Within DFT (r2SCAN), an O atom (bonded to 1 In, 1 Ga and 1 Zn; to 1 In, 1 Ga and 2 Zn without the defect; 2.52 Å from the defect) at interstitial H (charge -1; as H on metal; nearest metals Zn at 1.7 Å, In at 1.9 Å, Zn at 3.0 Å, Ga at 3.3 Å and Ga at 3.5 Å) in low-density amorphous InGaZnO4 (5.53 g/cm³) (remark: not checked against measurements; a learned potential made the glass; usually not the lowest form at this charge; without the cell's charged background, about 0.2 eV higher per unit of positive charge; with the core hole its sign may differ) is found to have an initial-state O 1s binding-energy shift (relative to its element's mean in the defect-free film) of -0.35 eV and an initial-state O 1s binding-energy shift (relative to the same atom without the defect) of -0.35 eV.